Task: estimate the vdW-DF3-opt2 result for PdAg2F5 (space group C2/m, #12) (remark: doubtful: it includes the strain energy of another functional's geometry).
Answer: E_form -1.2 eV per atom

Task: estimate the DFT (LDA) result for KLi3Ta4O12 (space group Im-3, #204) (remark: doubtful: it includes the strain energy of another functional's geometry).
Answer: E_form -3.0 eV per atom

Task: estimate the r2SCAN+SOC result for Ta4Sb2AsP (space group P-3m1, #164).
Answer: E_form -0.2 eV per atom

Task: estimate the r2SCAN+rVV10 result for Nb3Ti2Se7Te3 (space group P3m1, #156).
Answer: E_form -1.0 eV per atom

Task: estimate the BEEF-vdW result for Hf4ZnIn3 (space group I4/mmm, #139).
Answer: E_form -0.1 eV per atom

Task: estimate the DFT-r2SCAN result for Zr3Te2Se (space group R32, #155).
Answer: E_form -1.2 eV per atom

Task: estimate the DFT-r2SCAN result for Mg2Al2MnS6 (space group C2/m, #12).
Answer: E_form -1.3 eV per atom

Task: estimate the DFT-r2SCAN result for Fe3Co4Pd (space group Pm, #6) (remark: doubtful: it includes the strain energy of another functional's geometry).
Answer: E_form -0.1 eV per atom

Q: What does r2SCAN+D3(BJ) give for CI3F3Ge (space group C2/m)?
A: The E_form is -1.1 eV per atom.

Task: estimate the DFT (LDA) result for BaScB2O6 (space group R-3, #148) (remark: doubtful: it includes the strain energy of another functional's geometry).
Answer: E_form -3.2 eV per atom

Task: estimate the SCAN+rVV10 result for W8Pt (space group I4/mmm) (remark: doubtful: it includes the strain energy of another functional's geometry).
Answer: E_form 0.1 eV per atom

Q: What does r2SCAN+rVV10 give for Mg5ZnSTe5 (space group P3m1, #156)?
A: The E_form is -1.0 eV per atom.